{"compound": "face-centered cubic Kr", "method": "sX-LDA", "remark": "doubtful", "hole mass (harmonic mean over directions) [m_e]": 2.209}
{"compound": "CdPb4S2Se3", "space_group": "R-3m", "method": "LDA", "hole mass (harmonic mean over directions) [m_e]": 0.192}
{"compound": "Ag2CdC2O6", "space_group": "P-3", "method": "r2SCAN", "remark": "doubtful", "hole mass (harmonic mean over directions) [m_e]": 1.946}
{"compound": "lithium magnesium tin selenide Li2MgSnSe4", "space_group": "I-4", "method": "rSCAN", "hole mass (harmonic mean over directions) [m_e]": 0.601}
{"compound": "GaCrB2O6", "space_group": "R-3", "system": "+2.25% strain along the [0001] axis, no transverse cell relaxation", "method": "AK13", "remark": "doubtful", "hole mass (harmonic mean over directions) [m_e]": 3.452}
{"compound": "B7N3P3As", "space_group": "Imm2", "method": "r2SCAN", "hole mass (harmonic mean over directions) [m_e]": 0.321}
{"compound": "Sr3BaSeTe3", "space_group": "Amm2", "system": "-2% equibiaxial strain in (010)", "method": "GLLB-SC", "hole mass (harmonic mean over directions) [m_e]": 0.496}
{"compound": "BiCu2YO2Se2", "space_group": "Cmm2", "system": "Cmm2 atomic arrangement", "method": "PBEsol", "hole mass (harmonic mean over directions) [m_e]": 0.915, "energy relative to the P4mm order [meV/atom]": 5.181}
{"compound": "C3H6N8", "space_group": "P-1", "method": "r2SCAN+D3(BJ)", "remark": "doubtful", "hole mass (harmonic mean over directions) [m_e]": 2.783}
{"compound": "hafnium zirconium sulfide Hf4ZrS10", "space_group": "C2/m", "system": "shear strain of +1.5% between the [010] and [001] directions", "method": "LDA", "hole mass (harmonic mean over directions) [m_e]": 0.738}
{"compound": "C4H11NO2", "space_group": "P21/c", "system": "at 3 GPa", "method": "LDA", "hole mass (harmonic mean over directions) [m_e]": 1.296}
{"compound": "YAgSe2", "space_group": "C2/m", "system": "+1.5% biaxial strain in the (100) plane", "method": "SCAN+rVV10", "hole mass (harmonic mean over directions) [m_e]": 0.662}